low-density a-InGaZnO4 (ρ = 5.53 g/cm³), Ga atom (bonded to 4 O; 2.00 Å from the defect) at an O vacancy (charge +2; the missing O was bonded to 1 In, 1 Ga and 1 Zn; nearest metals Ga at 2.0 Å, Zn at 2.1 Å, In at 2.3 Å, Ga at 2.6 Å and Ga at 3.3 Å); HSE06 on r²SCAN geometries (remark: such values missed their lab check; a learned potential made the glass; includes a lasting rearrangement of the glass); quadrupole coupling C_Q of ⁷¹Ga -15.4 MHz